[r2SCAN meta-GGA] LiEu4(CN2)3I3 in P63/mmc: bulk over shear modulus = 2.72, longitudinal sound speed = 3.55 km/s, transverse sound speed = 1.76 km/s, mean sound speed = 1.98 km/s, Debye temperature = 218 K, minimum lattice thermal conductivity = 0.54 W/(m K)